Q: What does AM05 give for LuNi2 [Fd-3m] (using the ScNi2 cell parameters)?
A: The calculated band gap is 0.00 eV.

Task: estimate the GGA-PBEsol result for Cd3Hg4SSe6 [Cm].
Answer: volume 28.2 Å³/atom

Task: estimate the MACE-MPA-0 (machine-learned potential) result for Nb3TaC3 [R3m].
Answer: volume 12.6 Å³/atom

Task: estimate the HSE06@PBE result for Hf3Si3N8 [R3] (+4.5% biaxial strain in the (0001) plane, other dimensions held).
Answer: calculated band gap 3.73 eV

Task: estimate the LAK result for cubic BaVO3 (+3% strain along [111], no Poisson relaxation) (remark: doubtful).
Answer: largest spin moment on one atom 1.081 μB

Task: estimate the HSE06 hybrid DFT result for ordered Sn1.25Si0.75Pb [P3m1].
Answer: calculated band gap 0.00 eV

Q: What does r2SCAN meta-GGA give for MnPt3Ni4 [P4/mmm] ((001) in-plane biaxial strain of +0.5%) (remark: not the ground state)?
A: The density of states within about 0.2 eV of the Fermi level is 0.791 states/eV per atom, the spin polarisation near the Fermi level is -57.66 % and the largest spin moment on one atom is 3.782 μB.

Task: estimate the MS-PBEl result for trimanganese silicide [Fm-3m] ((001) in-plane biaxial strain of -0.5%).
Answer: magnetic moment 0.75 μB/atom

Task: estimate the r2SCAN meta-GGA result for Hf4GaGeC2 [P-6m2].
Answer: volume 16.0 Å³/atom

Q: What does rVV10 give for C3H5ClN2Se [P21/c]?
A: The calculated band gap is 3.42 eV.

Task: estimate the EAM (force field) result for FeCo4Pt6Cu [Pmm2].
Answer: volume 12.9 Å³/atom

Task: estimate the rev-vdW-DF2 result for NiAlCl6 [C2/m] ((100) in-plane biaxial strain of +3%).
Answer: volume 22.3 Å³/atom